Q: What does r2SCAN meta-GGA give for Sc3PSe2 in C2/c?
A: The mean distance from the Se site to its 6 nearest neighbours is 2.764 Å.

Q: What does r2SCAN meta-GGA give for SnGe5Se6 in P2/m?
A: The mean distance from the Se site to its 6 nearest neighbours is 2.845 Å.